Computed values

Calculations on Ga3Al4N3As4 (space group Imm2) with MACE-MPA-0 (machine-learned potential) (remark: doubtful: it relaxed to a cell whose proportions differ from the given one's by over 8%) yield a shear modulus (VRH average) of 29.06 GPa, an E_VRH of 77.95 GPa, a Poisson's ratio (Voigt–Reuss–Hill average) of 0.341, a Vickers hardness (empirical model) of 4.389 GPa, a longitudinal wave speed cL in a polycrystal of 5.137 km s⁻¹ and a transverse acoustic velocity vT in polycrystalline form of 2.523 km s⁻¹.
Calculations on Mo4CrW5Co2 (space group C2/m) with r²SCAN yield an electronic density of states near the Fermi level (within about 0.4 eV) of 1.171 states/eV per atom, a shear modulus (VRH average) of 86.38 GPa, an E_VRH of 234.6 GPa, a Poisson's ratio (Voigt–Reuss–Hill average) of 0.358, a longitudinal wave speed cL in a polycrystal of 5.342 km s⁻¹ and a transverse acoustic velocity vT in polycrystalline form of 2.513 km s⁻¹.